Calculated properties

Task: estimate the r2SCAN+D3(BJ) result for a neutral Y-on-Li antisite in cubic Cs2LiYI6 in Fm-3m (simulation box of 40 atoms) (remark: doubtful).
Answer: total magnetic moment per cell 0.500 Bohr magnetons and maximum local spin moment 0.159 Bohr magnetons

Task: estimate the r2SCAN+D3(BJ)-ATM result for substitutional Mo on the Nb site in cubic pyrochlore Ca2Nb2O7 (site fraction 1/8) (remark: doubtful: it includes the strain energy of another functional's geometry).
Answer: ΔE_sub 3.4 eV

Q: What does optB88-vdW give for hexagonal Mg3Y3IrZn2 in P-62m?
A: The calculated energy band gap is 0.0 eV.

Q: What does SevenNet-0 (machine-learned potential) give for trigonal ZnNbF6 in P312?
A: The volume is 14 Å3/atom.

Task: estimate the PBEsol+DMFT result for substitutional Bi on the Mn site in CsCl-type MnPd (site fraction 1/16).
Answer: maximum PM-phase persistent d-shell moment 3.941 Bohr magnetons and highest instantaneous on-site magnetic moment of the d electrons 4.022 Bohr magnetons

Task: estimate the rMS-RPBEl result for tetragonal Ti6C2O in P4_2/mnm (remark: doubtful: it includes the strain energy of another functional's geometry).
Answer: formation enthalpy -1.1 eV/atom

Task: estimate the DFT-LDA result for substitutional Pb on the Sn site in a sheet of Hf2SnSe6 (site fraction 1/4).
Answer: vacuum work function 6.2 eV

Task: estimate the r2SCAN meta-GGA result for tetragonal YPd2Ge2 in I4/mmm.
Answer: cell parameter a 4.242 Å, c-axis lattice parameter 10.12 Å, calculated density 8.154 g/cc, mean NN distance 2.615 Å and separation of the closest pair of atoms 2.424 Å

Task: estimate the r2SCAN meta-GGA result for W substituting for Ta in Ta2VO6 in P42/mnm (1 in 8) (remark: not the ground state).
Answer: total magnetic moment per cell 11 Bohr magnetons and maximum local spin moment 2.193 Bohr magnetons

Task: estimate the BEEF-vdW result for the (010) facet of monoclinic Sc4NS in C2/m (5.0 Å thick film) (remark: doubtful: it includes the strain energy of another functional's geometry).
Answer: surface energy 1.5 J/m²

Task: estimate the rSCAN result for hexagonal Mo4AlGeC2 in P-6m2.
Answer: average DOS within approximately ±0.4 eV of the Fermi level 0.571 states/eV per atom

Q: What does DFT-LDA give for the (110) surface of Cs2Rh2NiS4 in Fmmm (10.1 Å film) (remark: doubtful: it includes the strain energy of another functional's geometry)?
A: The surface energy is 1.0 J/m².